Simulation summary

formula, symmetry, method, result
MgV5O10, "P1, No. 1", r2SCAN+U shifted to the HSE06 gap, computed optical absorption onset relative to E_g 0.24 eV; direct absorption onset at α = 10 μm⁻¹ 1.56 eV; direct-transition absorption coefficient α(589 nm) 29 per μm; ideal solar conversion efficiency of a 0.5 micron thick PV cell without phonon-assisted absorption 25.4 %
NaMn(CO3)2, "P-1, No. 2", r2SCAN+U, ΔE_hull 0.0 meV/atom; volumetric mass density 3.15 g/cc